First-principles data

Formula & Symmetry & Method & Result & expt. \\
\hline
Pd3 Si4 Zr2 & Cmce & DFT (r2SCAN) & average interband contribution to Im(ε) in the 800–2500 nm range 32 & - \\
Bi2 Rh1 & C2/m & r2SCAN+rVV10 & modulus of rigidity (G) 13.1 GPa; Young's modulus E 36.1 GPa; Poisson's ratio 0.38; volumetric mass density 11.5 g/cm3; modulus of hydrostatic compression 46.9 GPa; universal anisotropy index (5G_V/G$_R$ + K$_V$/K$_R$ − 6) 4.3 & Bi2 Rh1 (arsenopyrite, P21/c): density = 11.86 g/cm³ (298 K) \\
F1 Na5 O16 Si4 Tm4 & I$\bar{4}$ & DFT (r2SCAN) & mean atomic volume 11.6 Å^3/atom & - \\
C$_{10}$H$_8$O$_6$Pb & C2/c & r2SCAN+rVV10 & mean Bader effective charge Q$_B$ of Pb 1.49 e; mean Bader effective charge Q$_B$ of H 0.22 e; mean Bader effective charge Q$_B$ of C 0.42 e; mean Bader effective charge Q$_B$ of O -1.24 e & - \\